Computed values

- BaPt₂As in I-42d: DFT-r2SCAN (remark: doubtful) density of electronic states g(E) within roughly 0.2 eV on either side of the Fermi level 0.276 states/eV per atom
- ordered Mg₀.₅Zn₀.₅S₀.₇₅Te₀.₂₅ in P3m1, under 6 GPa: DFT-HSE06 (remark: without LO-TO splitting) highest optical phonon frequency at Γ 445 cm-1
- PtRh₃ in Pm-3m: DFT (LDA) atomic volume 14 Å³ per atom
- Rb₂InBi in Cmcm, lattice parameters set to Rb₂AuBi values: DFT-r2SCAN lowest Γ-point phonon frequency excluding acoustic modes (imaginary reported as negative) -78.67 cm-1
- Ti2Cu2InGa in P-6m2, on the lattice of Ti2Pd2InGa: DFT-r2SCAN mean distance to the closest neighbouring atom 2.630 angstrom, ⟨dNN⟩ (Cu site, 11-fold coordination) 2.821 angstrom
- BaScSiF in P4/nmm: DFT-HSE06 calculated band gap 1.4 eV
- LiMgLaPd₂ in I-4m2, ε_[100] = +1.6%, uniaxial: DFT-PBEsol density of electronic states g(E) within roughly 0.2 eV on either side of the Fermi level 0.484 states/eV per atom, strain energy per atom 0.911 meV per atom, axial stress under uniaxial loading (tensile positive) 0.954 GPa
- ordered Sn₀.₅Ge₀.₅InN₂ in I-42m: DFT-PBEsol E_form 0.1 eV atom⁻¹
- TiPtNiZn in I-4m2: DFT-r2SCAN basal-plane ρλ 58.10 10⁻¹⁶ Ω m², ρλ along the c-axis 81.41 10⁻¹⁶ Ω m²
- Cs₂RbKClF₃ in Pm: DFT-PBEsol G_VRH 6.71 GPa, VRH-averaged elastic modulus E 17.05 GPa, highest zone-center phonon frequency of the computed cell 210.9 cm-1, E_mix (ref. Cs₂RbKF₄ and Cs₂RbKCl₄, both P2/m) 43.60 meV per atom, ν (Hill average) 0.270, polycrystalline longitudinal sound velocity 2.423 km s⁻¹
- Cs2CaMnBr6 in P-3m1: r2SCAN+rVV10 directional harmonic mean hole mass ⟨1/mh*⟩⁻¹ 4.064 m_0, maximum local spin moment 4.595 Bohr magnetons
- ordered Sr₂Si₀.₅Ge₀.₅O₄ in F222, strained +0.75% in shear between [100] and [001]: B3LYP calculated band gap 5.5 eV
- ordered In₀.₂₅Al₀.₇₅Se in P6₃mc, under 3 GPa: rVV10 (remark: without LO-TO splitting) highest optical phonon frequency at Γ 456 cm-1
- YGaAl₂N₄ in P-42m: DFT-r2SCAN directional harmonic mean hole mass ⟨1/mh*⟩⁻¹ 1.555 m_0
- Hf₃GeO₈ in I-42m: PET-OMAD-S (machine-learned potential) lowest Γ-point phonon frequency excluding acoustic modes (imaginary reported as negative) 77.83 cm-1
- chalcopyrite LiInTe2 in I-42d, +1.6% biaxial strain in the (110) plane: DFT-PBEsol εs 10; vs experiment: unstrained LiInTe2 (tetragonal, I-42d): static permittivity = 7.9
- Au₂ZnSiS₄ in Pmn2₁, ε_biax = -3.6% in the (001) plane: DFT-PBEsol calculated band gap 0.9 eV
- Ta₂O₅ in Cmmm, strained +3.6% in shear between [100] and [010]: DFT-PBEsol (remark: without LO-TO splitting) highest optical phonon frequency at Γ 849 cm-1
- LuYO₃ in P2₁/m: r2SCAN+D3(BJ) calculated band gap 2.6 eV
- CaPdCuGa₂ in I-4m2: optB88-vdW (remark: doubtful: it includes the strain energy of another functional's geometry) E_form -0.5 eV atom⁻¹
- Ti₆O in P-31m, ε_[0001] = +3.6%, uniaxial: DFT-r2SCAN density of electronic states g(E) within roughly 0.2 eV on either side of the Fermi level 0.773 states/eV per atom, strain energy per atom 14.95 meV per atom, axial stress under uniaxial loading (tensile positive) 8.375 GPa
- NbIrCoAl in F-43m: r2SCAN-L atomic volume 14 Å³ per atom
- B₂NP in Pmc2₁: DFT-HSE06 calculated band gap 1.9 eV
- TiCoNiAl in F-43m: DFT-r2SCAN E_form -0.6 eV atom⁻¹